{"formula": "ordered Ga0.25Al0.75P0.75As0.25", "sg": "#25", "case": "V(Ga)^{0} defect, 32 atoms per supercell", "xc": "GGA-PBE", "remark": "doubtful: the moment doesn't fit the electron count, so bands are partly filled on this k-mesh", "cell spin magnetic moment [Bohr magnetons]": 1.369, "largest on-site spin moment [Bohr magnetons]": 0.188}
{"formula": "orthorhombic InVO4", "case": "Sn(In) defect, Sn doping level: 25%", "xc": "r²SCAN", "remark": "doubtful: the moment doesn't fit the electron count, so bands are partly filled on this k-mesh", "cell spin magnetic moment [Bohr magnetons]": 0.787, "largest on-site spin moment [Bohr magnetons]": 0.188}
{"formula": "ordered Sc0.6Al0.4N", "sg": "#166", "case": "V(Sc)^{0} defect (site 1 of 2), 40 atoms per supercell", "xc": "GGA-PBE", "remark": "doubtful: the moment doesn't fit the electron count, so bands are partly filled on this k-mesh", "cell spin magnetic moment [Bohr magnetons]": 1.168, "largest on-site spin moment [Bohr magnetons]": 0.253}
{"formula": "H2CoO2", "sg": "C2/m", "case": "Fe substituting for Co, 1 in 10", "xc": "vdW-DF", "cell spin magnetic moment [Bohr magnetons]": 1.037, "largest on-site spin moment [Bohr magnetons]": 3.686}
{"formula": "La3YO6", "sg": "#6", "case": "F(O) defect (site 6 of 6), F doping level: 8.33%", "xc": "r²SCAN", "remark": "doubtful: the moment doesn't fit the electron count, so bands are partly filled on this k-mesh", "cell spin magnetic moment [Bohr magnetons]": 0.528, "largest on-site spin moment [Bohr magnetons]": 0.046}
{"formula": "matlockite-type BaFCl", "case": "V(Cl)^{0} defect, 24 atoms per supercell", "xc": "GGA-PBEsol", "cell spin magnetic moment [Bohr magnetons]": 1, "largest on-site spin moment [Bohr magnetons]": 0.016}
{"formula": "willemite-II Si3N4", "case": "C(N) defect, C doping level: 12.5%", "xc": "PBE0", "remark": "doubtful", "cell spin magnetic moment [Bohr magnetons]": 0.333, "largest on-site spin moment [Bohr magnetons]": 0.138}
{"formula": "VF4", "case": "Sc(V) defect in a sheet, site fraction 1/4", "xc": "LDA", "cell spin magnetic moment [Bohr magnetons]": 2, "largest on-site spin moment [Bohr magnetons]": 0.763}
{"formula": "calcite CaCO3", "sg": "R-3c", "case": "neutral Ca vacancy, 40-atom cell", "xc": "GGA-PBEsol", "cell spin magnetic moment [Bohr magnetons]": 2, "largest on-site spin moment [Bohr magnetons]": 0.089}
{"formula": "CaMgAsBr", "sg": "#25", "case": "V(As)^{0} defect, 32 atoms per supercell", "xc": "LDA", "remark": "doubtful: a missing or small moment may come from starting with too little spin, or none", "cell spin magnetic moment [Bohr magnetons]": 0.000, "largest on-site spin moment [Bohr magnetons]": 0.000}
{"formula": "Y2ScInN4", "sg": "I4/mmm", "case": "neutral Y vacancy, 32-atom cell", "xc": "r²SCAN", "remark": "doubtful: the moment doesn't fit the electron count, so bands are partly filled on this k-mesh", "cell spin magnetic moment [Bohr magnetons]": 2.58, "largest on-site spin moment [Bohr magnetons]": 0.296}
{"formula": "CdGa2O4 spinel", "case": "V(Ga)^{0} defect, 28 atoms per supercell", "xc": "GGA-PBE", "cell spin magnetic moment [Bohr magnetons]": 2.998, "largest on-site spin moment [Bohr magnetons]": 0.364}
{"formula": "ordered Sn0.5Ge0.5", "sg": "#156", "case": "Mn(Sn) defect (site 3 of 4), site fraction 1/16", "xc": "rev-vdW-DF2", "remark": "doubtful: the moment doesn't fit the electron count, so bands are partly filled on this k-mesh", "cell spin magnetic moment [Bohr magnetons]": 4.555, "largest on-site spin moment [Bohr magnetons]": 3.671}
{"formula": "Si6CN7", "sg": "#6", "case": "middle impurity pair", "xc": "GGA-PBEsol", "remark": "doubtful: the moment doesn't fit the electron count, so bands are partly filled on this k-mesh", "cell spin magnetic moment [Bohr magnetons]": 1.5, "largest on-site spin moment [Bohr magnetons]": 0.332}
{"formula": "HgZn2Sn3P6", "sg": "#115", "case": "V(Sn)^{0} defect (site 2 of 2), 24 atoms per supercell", "xc": "GGA-PBEsol", "remark": "doubtful", "cell spin magnetic moment [Bohr magnetons]": 0.000}
{"formula": "AlN", "case": "Sn(Al) defect, site fraction 1/24", "xc": "mBJ", "cell spin magnetic moment [Bohr magnetons]": 1, "largest on-site spin moment [Bohr magnetons]": 0.175}
{"formula": "NbPO5", "sg": "#129", "case": "Hf(Nb) defect, site fraction 1/4", "xc": "r²SCAN", "cell spin magnetic moment [Bohr magnetons]": 0.995, "largest on-site spin moment [Bohr magnetons]": 0.267}
{"formula": "ordered Cd0.25Zn0.75O", "sg": "#156", "case": "Cu(Zn) defect (site 2 of 3), site fraction 1/12", "xc": "GGA-PBE", "cell spin magnetic moment [Bohr magnetons]": 1.062, "largest on-site spin moment [Bohr magnetons]": 0.564}
{"formula": "ordered Mg0.5Zn0.5Ge2O5", "sg": "#38", "case": "Zn(Ge)^{0} defect (site 2 of 2), 48 atoms per supercell", "xc": "GGA-PBE", "cell spin magnetic moment [Bohr magnetons]": 2, "largest on-site spin moment [Bohr magnetons]": 0.310}
{"formula": "MgTiN2", "sg": "#62", "case": "vanadium dopant on a titanium site, V doping level: 12.5%", "xc": "LDA", "remark": "doubtful: the moment doesn't fit the electron count, so bands are partly filled on this k-mesh", "cell spin magnetic moment [Bohr magnetons]": 0.767, "largest on-site spin moment [Bohr magnetons]": 0.609}
{"formula": "Mg2GeHfO6", "sg": "#146", "case": "Al(Hf) defect, site fraction 1/4", "xc": "r²SCAN", "cell spin magnetic moment [Bohr magnetons]": 1, "largest on-site spin moment [Bohr magnetons]": 0.137}
{"formula": "hexagonal ZnS", "case": "P(S) defect, site fraction 1/18", "xc": "GGA-PBE", "remark": "doubtful: the moment doesn't fit the electron count, so bands are partly filled on this k-mesh", "cell spin magnetic moment [Bohr magnetons]": 0.794, "largest on-site spin moment [Bohr magnetons]": 0.142}
{"formula": "GaP", "sg": "#166", "case": "Ga(P)^{0} defect, 28 atoms per supercell", "xc": "LDA", "cell spin magnetic moment [Bohr magnetons]": 0.000, "largest on-site spin moment [Bohr magnetons]": 0.000}
{"formula": "Li4Nb3Mn3Te2O16", "sg": "#8", "case": "V(Li)^{0} defect (site 1 of 4), 28 atoms per supercell", "xc": "r²SCAN", "remark": "not the ground state", "cell spin magnetic moment [Bohr magnetons]": 15, "largest on-site spin moment [Bohr magnetons]": 4.060}